DFT results

When VTaCSe2 [P3m1] is calculated with rVV10, the average volume per atom is 17 Å^3/atom.

When SnTaAsO6 [P312] is calculated with LDA+U, the average volume per atom is 12 Å^3/atom.

We ran r2SCAN+rVV10 on SnP [C2/m] and found that its average volume per atom is 25 Å^3/atom.

When HfZrTiSe6 [P312] (external pressure of 0.5 GPa) is calculated with r2SCAN+D3(BJ), the average volume per atom is 24 Å^3/atom.

When TiIrAl5 [P4/mmm] is calculated with mBEEF, the average volume per atom is 16 Å^3/atom.

When Sr4IrAu [P4/mmm] is calculated with HSEsol, the average volume per atom is 33 Å^3/atom.

We ran r²SCAN on MgSnSe2 [R-3m] and found that its average volume per atom is 24 Å^3/atom.

We ran r²SCAN on Nb2FePtSn2 [I-42d] (biaxially strained by +1.5% in the (100) plane) and found that its average volume per atom is 19 Å^3/atom.

We ran PET-MAD-S 1.6 (machine-learned potential) on Ni3AgAu2In6 [R-3] (biaxially strained by +4.5% in the (0001) plane) and found that its average volume per atom is 21 Å^3/atom.

When MgZnSi2N4 [I-4] is calculated with PET-MAD-S 1.6 (machine-learned potential), the average volume per atom is 10 Å^3/atom.

We ran MACE-MPA-0 (machine-learned potential) on CdZn3SSe3 [P3m1] and found that its average volume per atom is 24 Å^3/atom.

We ran vdW-DF on MgCd2Sn2Se5 [R3m] and found that its average volume per atom is 26 Å^3/atom.

When Cu6SnMoSe4S4 [Imm2] is calculated with HSE06, the average volume per atom is 22 Å^3/atom.

We ran PET-MAD-S 1.6 (machine-learned potential) on Sc3As2S [Immm] and found that its average volume per atom is 20 Å^3/atom.

We ran r²SCAN on CsHF [C2/m] and found that its average volume per atom is 24 Å^3/atom.

We ran r²SCAN on Mg4CdZnO6 [P-3m1] (uniaxial [0001] strain of -0.8%) and found that its average volume per atom is 10 Å^3/atom.